DFT results

DFT (r2SCAN) predicts that ordered Sn0.5Ge0.5 (P3m1) ((11-20) plane strained biaxially by +1.5%, remaining dimensions unchanged) (remark: without LO-TO splitting) has a highest-frequency Γ mode without LO–TO splitting of 244 cm⁻¹.